First-principles data

ScTiRh2Ge2 (space group #62) / r²SCAN / theoretical electronic band gap 0.0 eV
Ba2LaNbO6 (space group #14) / HSE / theoretical electronic band gap 4.6 eV